Calculated properties

Formula & Case & Functional & Remark & Stable charge with the Fermi level at the VBM of 4H-SiC [e] & Stable charge with the Fermi level at the CBM of 4H-SiC [e] \\
\hline
C-for-Si substitution in the near-interface region of the SiO2/4H-SiC(11-20) stack & 0.9 Å deep in the 4H-SiC, measured from interface 1 & hybrid DFT (HSE06) & one site in one model; shallow levels aren't counted & 0.00 & -1 \\
O vacancy with added F near the Al2O3/4H-SiC(0001) interface & 0.8 Å into a-Al2O3 from interface 1, Al2O3/4H-SiC(0001) (Si face) & DFT (r2SCAN) & one site in one model; shallow levels aren't counted; includes a wider rearrangement of the stack & 1 & -1 \\